First-principles data

Q: What does HSE06 on r²SCAN+rVV10 geometries give for Be-doped rocksalt ZnO with 8.33% of the cation sites substituted (stress-free, one quasi-random Zn44Be4O48 cell) (remark: this method missed its lab check)?
A: The calculated band gap (counting any defect levels) is 2.92 eV.